Calculated properties

Crystal  System  Theory  ⁶⁹Ga nuclear quadrupole coupling eQV_zz/h [MHz]  N↑ − N↓ in the atom's Voronoi cell [electrons]
wurtzite gallium(III) nitride  vacant gallium site paired with substitutional beryllium on the gallium site (Vac_Ga–Be_Ga), charge -2, spin 1, about C1 symmetry, nucleus: Ga with 4 N at 1.92 to 1.95 Å, 3.94 Å from the atom with the most spin  PBEsol on HSE06 geometries  -10.5  0.001